{"formula": "thermal ALD of TiAl on Al-terminated γ-TiAl(110) from TiF4, then Al(CH3CH(CH2)CH3)3", "case": "doses: 10 Pa for 2 s then 100 Pa for 10 s, with 5 s purges", "xc": "a mean-field microkinetic model on RPBE//rev-vdW-DF2 (worse than guessing on published processes)", "remark": "this model missed its lab check; saturation is unsure, as dense layers rebuild the surface; no growth of TiAl; that may be false, as this functional puts deposition too far uphill", "net Al growth per cycle (100 °C) [atoms/nm²]": 0.00, "net Ti growth per cycle (100 °C) [atoms/nm²]": 0.00}
{"formula": "thermal ALD of NiAl on the Al/Ni-terminated (110) surface of NiAl (first half-cycle Ni(PF3)4, second half-cycle AlH3(N(CH3)3))", "case": "doses: 10 Pa for 2 s then 100 Pa for 10 s, with 5 s purges", "xc": "a mean-field microkinetic model on optB88-vdW//rev-vdW-DF2 (worse than guessing on published processes)", "remark": "this model missed its lab check; the cycles deposit an excess of the co-reactant's metal; the co-reactant alone keeps depositing its own metal", "net Al growth per cycle (400 °C) [atoms/nm²]": 1.1e+07, "net Ni growth per cycle (400 °C) [atoms/nm²]": 0.00}
{"formula": "thermal ALD of Al3Ti on Al-terminated Al3Ti(110) from TiF4, then AlCl3, then H2", "case": "doses: 10 Pa for 2 s then 100 Pa for 10 s then 100 Pa for 10 s, with 5 s purges", "xc": "a mean-field microkinetic model on r2SCAN+rVV10//rev-vdW-DF2 (worse than guessing on published processes)", "remark": "this model missed its lab check; saturation is unsure, as dense layers rebuild the surface; no growth of Al3Ti, with solid AlF3 favoured; that may be false, as this functional puts deposition too far uphill; the outcome rests on a by-product's vapour pressure, which is very unsure", "net Al growth per cycle (200 °C) [atoms/nm²]": 0.00, "net Ti growth per cycle (200 °C) [atoms/nm²]": 0.00}
{"formula": "thermal ALD of RuAl on Al-terminated RuAl(100) from Ru(C6H6)(chd), then Al(CH3)2Cl, then H2", "case": "doses: 10 Pa for 2 s then 100 Pa for 10 s then 100 Pa for 10 s, with 5 s purges, chd: 1,3-cyclohexadiene", "xc": "a mean-field microkinetic model on RPBE//rev-vdW-DF2 (worse than guessing on published processes)", "remark": "this model missed its lab check; growth from the precursor alone may be false; the model has no sink for the precursor's carbon, so any that stays limits growth; no growth of RuAl; that may be false, as this functional puts deposition too far uphill", "net Al growth per cycle (100 °C) [atoms/nm²]": 0.00, "net Ru growth per cycle (100 °C) [atoms/nm²]": 0.00}